Y(HCO$_{2}$)$_{3}$ [R3m] | DFT (r2SCAN) | one-dimensional rms displacement of Y atoms at 298 K 0.073 Å | one-dimensional rms displacement of H atoms at 298 K 0.196 Å | one-dimensional rms displacement of C atoms at 298 K 0.100 Å | one-dimensional rms displacement of O atoms at 298 K 0.107 Å
W$_{3}$Ca$_{2}$O$_{8}$ [Cm] | r2SCAN+U | one-dimensional rms displacement of Ca atoms at 298 K 0.076 Å | one-dimensional rms displacement of W atoms at 298 K 0.054 Å | one-dimensional rms displacement of O atoms at 298 K 0.074 Å
NaZn(CO3)(OH) [Pc] | DFT (r2SCAN) | one-dimensional rms displacement of Na atoms at 298 K 0.137 Å | one-dimensional rms displacement of Zn atoms at 298 K 0.108 Å | one-dimensional rms displacement of H atoms at 298 K 0.156 Å | one-dimensional rms displacement of C atoms at 298 K 0.103 Å | one-dimensional rms displacement of O atoms at 298 K 0.119 Å
Mg2RhIrO6 [R3] | DFT (r2SCAN) | one-dimensional rms displacement of Mg atoms at 298 K 0.072 Å | one-dimensional rms displacement of Rh atoms at 298 K 0.051 Å | one-dimensional rms displacement of Ir atoms at 298 K 0.050 Å | one-dimensional rms displacement of O atoms at 298 K 0.072 Å
Al$_{2}$Ag$_{2}$Te$_{3}$Se [C2] | r2SCAN+rVV10 | one-dimensional rms displacement of Ag atoms at 298 K 0.175 Å | one-dimensional rms displacement of Al atoms at 298 K 0.117 Å | one-dimensional rms displacement of Te atoms at 298 K 0.124 Å | one-dimensional rms displacement of Se atoms at 298 K 0.123 Å
Cd$_{2}$Ge$_{2}$AsP$_{3}$ [C2] | DFT (r2SCAN) | one-dimensional rms displacement of Cd atoms at 298 K 0.115 Å | one-dimensional rms displacement of Ge atoms at 298 K 0.087 Å | one-dimensional rms displacement of As atoms at 298 K 0.093 Å | one-dimensional rms displacement of P atoms at 298 K 0.092 Å
ZnGeAsP [I212121] | DFT (r2SCAN) | one-dimensional rms displacement of Zn atoms at 298 K 0.098 Å | one-dimensional rms displacement of Ge atoms at 298 K 0.082 Å | one-dimensional rms displacement of As atoms at 298 K 0.083 Å | one-dimensional rms displacement of P atoms at 298 K 0.083 Å
MnYSr$_{2}$S$_{5}$ [Cmc2$_{1}$] | DFT (r2SCAN) | one-dimensional rms displacement of Sr atoms at 298 K 0.111 Å | one-dimensional rms displacement of Y atoms at 298 K 0.095 Å | one-dimensional rms displacement of Mn atoms at 298 K 0.111 Å | one-dimensional rms displacement of S atoms at 298 K 0.111 Å